Al$_{7}$Ga$_{5}$ (C2/m) by DFT-r2SCAN → imaginary part of the interband dielectric function at 0.5 eV 344, imaginary part of the interband dielectric function at 0.75 eV 182, imaginary part of the interband dielectric function at 1 eV 90, imaginary part of the interband dielectric function at 1.25 eV 52, imaginary part of the interband dielectric function at 1.5 eV 30, imaginary part of the interband dielectric function at 2 eV 13
Pt$_{4}$YCa (F$\bar{4}$3m) by DFT-r2SCAN → C$_{abs}$/V of a small sphere in water (400–700 nm) 14 μm²/μm³, C$_{abs}$/V of a small sphere in water (700–1350 nm) 5.8 μm²/μm³
Ni2Mn3Cr(PO4)6 (P1) by r2SCAN+U → P–O nearest-neighbor distance 1.49 Å, Mn–O nearest-neighbor distance 1.83 Å, Cr–O nearest-neighbor distance 1.92 Å, Ni–O nearest-neighbor distance 2.05 Å
CoFe$_{3}$ (Cmme) by DFT-r2SCAN → electronic density of states at the Fermi level N(E$_{F}$) 0.60 per eV per atom